{"formula": "amorphous ZrAlO (atomic ratio Zr:Al:O = 18.2:18.2:63.6)", "case": "electrons trapped by the film itself, mean over sites", "xc": "HSE06", "remark": "this method failed its lab check; a learned potential made the glass", "effective correlation energy U (charge -1) [eV]": 0.20}
{"formula": "amorphous AlN", "case": "interstitial Ag, mean over sites", "xc": "HSE06", "remark": "this method failed its lab check in oxides; a learned potential made the glass; only 2 of 6 sites gave a value", "effective correlation energy U (charge +2) [eV]": 0.26}
{"formula": "amorphous AlO (atomic ratio Al:O = 40:60)", "case": "point defect Ir_{Al}, mean over sites", "xc": "HSE06", "remark": "this method failed its lab check; a learned potential made the glass", "effective correlation energy U (charge +1) [eV]": 1.29, "effective correlation energy U (charge 0) [eV]": 1.61, "effective correlation energy U (charge -1) [eV]": 0.57}
{"formula": "amorphous GaO (atomic ratio Ga:O = 40:60)", "case": "point defect Agᵢ, mean over sites", "xc": "HSE06", "remark": "this method failed its lab check; a learned potential made the glass; only 1 of 6 sites gave a value", "effective correlation energy U (charge +1) [eV]": 2.56, "effective correlation energy U (charge 0) [eV]": -1.21}
{"formula": "amorphous LaAlO (atomic ratio La:Al:O = 20:20:60)", "case": "point defect Zr_{La}, mean over sites", "xc": "HSE06", "remark": "this method failed its lab check; a learned potential made the glass", "effective correlation energy U (charge 0) [eV]": 0.20}
{"formula": "amorphous GeO (atomic ratio Ge:O = 33.3:66.7)", "case": "point defect As_{Ge}, mean over sites", "xc": "HSE06", "remark": "this method failed its lab check; a learned potential made the glass", "effective correlation energy U (charge 0) [eV]": -0.96}
{"formula": "amorphous LaSiO (atomic ratio La:Si:O = 18.2:18.2:63.6)", "case": "point defect V_{O}, mean over sites", "xc": "HSE06", "remark": "this method failed its lab check; a learned potential made the glass", "effective correlation energy U (charge +1) [eV]": -1.84, "effective correlation energy U (charge 0) [eV]": 2.19, "effective correlation energy U (charge -1) [eV]": 0.03}
{"formula": "amorphous HfAl2O5", "case": "W on Hf's site, mean over sites", "xc": "HSE06", "remark": "this method failed its lab check; a learned potential made the glass", "effective correlation energy U (charge +1) [eV]": 0.95, "effective correlation energy U (charge 0) [eV]": 1.11}
{"formula": "amorphous Ta2O5", "case": "V on Ta's site, mean over sites", "xc": "HSE06", "remark": "this method failed its lab check; a learned potential made the glass", "effective correlation energy U (charge -1) [eV]": 0.81, "effective correlation energy U (charge -2) [eV]": 1.50}